Q: What does r²SCAN give for Nb₅Ni₂V [P-4m2, No. 115]?
A: The D_calc is 8.376 g/cm3, the mean distance to the closest neighbouring atom is 2.558 Å, the cell length a is 5.026 Å, the length of lattice vector c is 4.967 Å, the mean interatomic distance between vanadium and its 14 nearest neighbouring atoms is 2.903 Å and the mean interatomic distance between niobium and its 14 nearest neighbouring atoms is 2.910 Å.

Task: estimate the HSE06 result for Mg₂SSeTe₂Zn₂ [P-4, No. 81].
Answer: D_calc 4.236 g/cm3, mean distance to the closest neighbouring atom 2.503 Å, cell length a 5.977 Å, length of lattice vector c 11.98 Å and mean interatomic distance between magnesium and its 4 nearest neighbouring atoms 2.638 Å

Task: estimate the PBEsol result for Cu₂Ga₂Mn₂SSe₅ [P1, No. 1] (remark: not the ground state).
Answer: D_calc 5.116 g/cm3, mean distance to the closest neighbouring atom 2.351 Å, cell length a 6.826 Å, cell length b 6.838 Å, length of lattice vector c 6.839 Å and mean interatomic distance between sulfur and its 4 nearest neighbouring atoms 2.272 Å

Q: What does r²SCAN give for Ga₃Pd₂Sc₆Sn [I4mm, No. 107]?
A: The D_calc is 5.852 g/cm3, the mean distance to the closest neighbouring atom is 2.881 Å, the cell length a is 4.623 Å, the length of lattice vector c is 21.52 Å, the mean interatomic distance between gallium and its 14 nearest neighbouring atoms is 3.134 Å and the mean interatomic distance between tin and its 14 nearest neighbouring atoms is 3.198 Å.

Q: What does r²SCAN give for Mg2Al3GaGe2N8 [Cm]?
A: The D_calc is 4.209 g/cm3, the mean distance to the closest neighbouring atom is 1.867 Å, the cell length a is 10.98 Å, the cell length b is 6.309 Å, the length of lattice vector c is 6.370 Å and the lattice angle β of the conventional cell is 125.3 °.

Task: estimate the r²SCAN result for Pd2In2Ga [Cm].
Answer: D_calc 8.980 g/cm3, mean distance to the closest neighbouring atom 2.646 Å, mean interatomic distance between indium and its 6 nearest neighbouring atoms 2.774 Å and mean interatomic distance between gallium and its 6 nearest neighbouring atoms 2.810 Å

Task: estimate the r²SCAN result for W2Mo4NbCrC8 [Cm].
Answer: D_calc 9.991 g/cm3, mean distance to the closest neighbouring atom 2.168 Å, cell length a 11.64 Å, cell length b 5.623 Å, length of lattice vector c 5.817 Å and lattice angle β of the conventional cell 120.0 °

Q: What does PBEsol give for La₃Lu₄O₁₂Y [Pm, No. 6]?
A: The D_calc is 8.210 g/cm3, the mean distance to the closest neighbouring atom is 2.218 Å, the cell length a is 5.726 Å, the cell length b is 8.298 Å, the length of lattice vector c is 5.949 Å and the lattice angle β of the conventional cell is 90.08 °.